Computed values

formula & space group & system & functional & work function [eV] \\
\hline
B1 cerium antimonide & - & (001)-oriented surface, d$_{slab}$ = 6.3 Å & r²SCAN & 3.7 \\
ordered Mg$_{0.8}$Zn$_{0.2}$Ag & P4/mmm & (110)-oriented surface, d$_{slab}$ = 9.2 Å & GGA-PBEsol & 4.1 \\